DFT results

Compound  Space group  Case  Method  Remark  Result
Pb2FeSnO6  P4/mmm  -  DFT-r2SCAN  -  maximum local spin moment 3.365 μB
Al1 In1 N2  R3m, #160  +1.6% uniaxial strain along [0001], other dimensions held  PET-OMAD-S (machine-learned potential)  -  E_strain 3.386 meV/atom; tension-positive uniaxial stress 5.226 GPa
Br1 Mg2 Mo1 N2  P-6m2, #187  on the lattice of Mg2MoN2Cl  DFT-PBEsol  doubtful  electronic DOS in a window of about ±0.2 eV centered on the Fermi energy 0.379 states/eV per atom
YInN2  R-3m  -  DFT (LDA)  -  cell volume per atom 13 Å³/atom